{"compound": "indium zinc oxide (amorphous, 1 In per 5 Zn)", "system": "12 In atoms, pristine structure from quench run 4", "method": "LAK on r2SCAN geometries", "remark": "such values missed their lab check, which had only other elements; a learned potential made the glass", "mean size of the quadrupole coupling C_Q of ¹¹⁵In (over all) [MHz]": 167, "mean size of the quadrupole coupling C_Q of ¹¹⁵In (over the 10 bonded to 5 O) [MHz]": 180}